Computed values

* Fe2(TeO3)3 in Pnma: r2SCAN+U average Bader volume of Fe 7.8 Å^3, average Bader volume of Te 17.9 Å^3, average Bader volume of O 14.7 Å^3
* Mg2Pd3Zn in Cmmm: DFT-r2SCAN average Bader volume of Mg 5.5 Å^3, average Bader volume of Pd 22.4 Å^3, average Bader volume of Zn 12.1 Å^3
* Ce(TeO3)2 in P21/c: DFT-r2SCAN average Bader volume of Ce 15.4 Å^3, average Bader volume of Te 18.2 Å^3, average Bader volume of O 14.6 Å^3
* VRh5Ir6 in Immm: DFT-r2SCAN average Bader volume of V 8.5 Å^3, average Bader volume of Rh 13.2 Å^3, average Bader volume of Ir 15.3 Å^3
* BaMnUO6 in P312: r2SCAN+U average Bader volume of Ba 26.1 Å^3, average Bader volume of Mn 6.8 Å^3, average Bader volume of U 14.7 Å^3, average Bader volume of O 15.7 Å^3
* Pt3Cu2In in Cmmm: DFT-r2SCAN average Bader volume of Pt 18.0 Å^3, average Bader volume of Cu 10.4 Å^3, average Bader volume of In 13.5 Å^3
* CsSrYCl6 in P312: r2SCAN+rVV10 average Bader volume of Cs 40.0 Å^3, average Bader volume of Sr 19.0 Å^3, average Bader volume of Y 14.0 Å^3, average Bader volume of Cl 37.5 Å^3
* Sr3NI3 in C2/m: r2SCAN+rVV10 average Bader volume of Sr 21.5 Å^3, average Bader volume of N 24.0 Å^3, average Bader volume of I 53.1 Å^3
* Mg3PdPt2 in P4/mmm: DFT-r2SCAN average Bader volume of Mg 5.2 Å^3, average Bader volume of Pd 24.9 Å^3, average Bader volume of Pt 26.2 Å^3
* MgFeP2O7 in P-1: r2SCAN+U average Bader volume of Mg 4.8 Å^3, average Bader volume of Fe 10.8 Å^3, average Bader volume of P 2.7 Å^3, average Bader volume of O 14.3 Å^3
* TmNiP in P63/mmc: DFT-r2SCAN average Bader volume of Tm 14.2 Å^3, average Bader volume of Ni 14.5 Å^3, average Bader volume of P 19.7 Å^3
* La2Au9Zn3 in C222: DFT-r2SCAN average Bader volume of La 19.9 Å^3, average Bader volume of Au 21.3 Å^3, average Bader volume of Zn 12.9 Å^3
* Ca3Ag6Sn5 in Immm: DFT-r2SCAN average Bader volume of Ca 15.1 Å^3, average Bader volume of Ag 22.6 Å^3, average Bader volume of Sn 28.7 Å^3
* Rb3CrF7 in P4/mbm: r2SCAN+U average Bader volume of Rb 25.3 Å^3, average Bader volume of Cr 6.3 Å^3, average Bader volume of F 15.3 Å^3
* Ni9CuGe2 in P4/mmm: DFT-r2SCAN average Bader volume of Ni 10.7 Å^3, average Bader volume of Cu 10.6 Å^3, average Bader volume of Ge 12.3 Å^3
* Ba3SrAu3 in P2_1/m: DFT-r2SCAN average Bader volume of Ba 41.5 Å^3, average Bader volume of Sr 21.6 Å^3, average Bader volume of Au 46.0 Å^3
* BaScIO6 in P312: DFT-r2SCAN average Bader volume of Ba 26.1 Å^3, average Bader volume of Sc 8.6 Å^3, average Bader volume of I 8.5 Å^3, average Bader volume of O 16.4 Å^3
* Mo2MnSnN in P4/mmm: DFT-r2SCAN average Bader volume of Mo 15.3 Å^3, average Bader volume of Mn 11.0 Å^3, average Bader volume of Sn 19.7 Å^3, average Bader volume of N 8.9 Å^3
* Cs2RbInBi2 in Ibam: r2SCAN+rVV10 average Bader volume of Cs 45.9 Å^3, average Bader volume of Rb 30.8 Å^3, average Bader volume of In 27.9 Å^3, average Bader volume of Bi 60.4 Å^3
* KLaHgSe3 in Cmcm: r2SCAN+rVV10 average Bader volume of K 22.1 Å^3, average Bader volume of La 21.7 Å^3, average Bader volume of Hg 24.9 Å^3, average Bader volume of Se 37.1 Å^3
* BaDy2CoO5 in Pnma: r2SCAN+U average Bader volume of Ba 22.7 Å^3, average Bader volume of Dy 13.0 Å^3, average Bader volume of Co 9.7 Å^3, average Bader volume of O 13.1 Å^3
* Y2Au7Al12 in P-3: DFT-r2SCAN average Bader volume of Y 16.1 Å^3, average Bader volume of Au 35.3 Å^3, average Bader volume of Al 8.5 Å^3
* C14H13CuN3OS in P-1: r2SCAN+rVV10 average Bader volume of N 14.0 Å^3, average Bader volume of H 6.3 Å^3, average Bader volume of Cu 10.8 Å^3, average Bader volume of C 9.8 Å^3, average Bader volume of O 14.8 Å^3, average Bader volume of S 32.2 Å^3
* HfZr2Co in Pnma: DFT-r2SCAN average Bader volume of Hf 20.7 Å^3, average Bader volume of Zr 18.8 Å^3, average Bader volume of Co 21.1 Å^3
* C3H5N7O2 in Cc: r2SCAN+rVV10 average Bader volume of C 6.9 Å^3, average Bader volume of H 2.9 Å^3, average Bader volume of O 14.2 Å^3, average Bader volume of N 13.1 Å^3
* BaSi2P2 in P4_2mc: DFT-r2SCAN average Bader volume of Ba 26.3 Å^3, average Bader volume of Si 15.5 Å^3, average Bader volume of P 30.1 Å^3
* BaMg2Zn3 in Cmcm: DFT-r2SCAN average Bader volume of Ba 30.3 Å^3, average Bader volume of Mg 8.3 Å^3, average Bader volume of Zn 31.8 Å^3
* BaCuN in C2/c: DFT-r2SCAN average Bader volume of Ba 27.3 Å^3, average Bader volume of Cu 18.7 Å^3, average Bader volume of N 15.9 Å^3
* AgPdO2 in C2/m: DFT-r2SCAN average Bader volume of Ag 19.4 Å^3, average Bader volume of Pd 13.0 Å^3, average Bader volume of O 11.0 Å^3
* Cs2CuAs in Cmcm: r2SCAN+rVV10 average Bader volume of Cs 36.9 Å^3, average Bader volume of Cu 23.1 Å^3, average Bader volume of As 37.6 Å^3
* Pu2Cl3F in C2/m: r2SCAN+U average Bader volume of Pu 23.8 Å^3, average Bader volume of Cl 30.9 Å^3, average Bader volume of F 13.0 Å^3
* Y3RhIr2 in P4/mmm: DFT-r2SCAN average Bader volume of Y 13.9 Å^3, average Bader volume of Rh 24.8 Å^3, average Bader volume of Ir 26.6 Å^3